DFT results

Crystal	Symmetry	Method	Formation energy per atom [eV atom⁻¹]
orthorhombic SrPtH₄	Immm, #71	RPA@r2SCAN	-0.53